First-principles data

crystal, theory, remark, change in diffusion activation energy from bulk to boundary (direction of lowest activation energy) [eV], "activation energy in the easiest direction minus the bulk value, plus the segregation energy [eV]"
Cr migration along the Σ5 (310)[001] symmetric tilt grain boundary in fcc Au, RPBE, "the same calculation in r2SCAN missed its lab check; may depend on the cell's width; metastable, as the host can rebuild around the defect", -0.37, -0.38